Computed values

r2SCAN+rVV10//rev-vdW-DF2 predicts that the bond-breaking step CH3CH(CH3)OH* → CH3CH(CH2)OH* + hydrogen adatom on ruthenium (0001) with a preadsorbed CH2CHCHCH2 density of 2.0 nm⁻² (cell cross-section 1.02 nm^2) (remark: the same calculation in rev-vdW-DF2 missed its lab check on clean surfaces' barriers; any barrier to entering the layer is left out) has an Ea,app (from the gas-phase reactant) of -0.05 eV. r2SCAN+rVV10//rev-vdW-DF2 gives the reaction Rh(EtCp)(chd)* → Rh(cyclo[CH2CHCHCHCHCH])(EtCp)* + H* on Rh(111) precovered with 10.2 H per nm² (1.57 nm² cell, chd: 1,3-cyclohexadiene) (remark: the same calculation in rev-vdW-DF2 missed its lab check on clean surfaces' barriers; any barrier to entering the layer is left out; the slab's lower magnetic state isn't used) an Ea,app (from the gas-phase reactant) of -0.94 eV. rev-vdW-DF2 predicts that the reaction Sc(acac)3* → Sc(CH3C(O)CHC(CH2)O)(acac)2* + H* on Al/Sc-terminated Al3Sc(111) precovered with 15.3 Al per nm² (2.03 nm² cell, acac: acetylacetonate) (remark: this method missed its lab check on clean surfaces' barriers; the surface itself rearranges; the layer rearranges into a higher form than its reference, and a lower one may exist) has an Ea,app (from the gas-phase reactant) of -1.07 eV. r2SCAN+rVV10//rev-vdW-DF2 predicts that the reaction MoHCp(CO)3* → MoHCp(CO)2* + CO* on Mo(110) precovered with 11.4 H per nm² (1.75 nm² cell) (remark: the same calculation in rev-vdW-DF2 missed its lab check on clean surfaces' barriers; the saddle has no imaginary mode on a rigid slab; DFT didn't follow the whole path; the saddle is mainly another motion than the bond's breaking) has an Ea,app (from the gas-phase reactant) of -5.04 eV and a coverage-induced shift of the transition-state energy from its clean-surface value, both relative to the gas phase of 0.93 eV.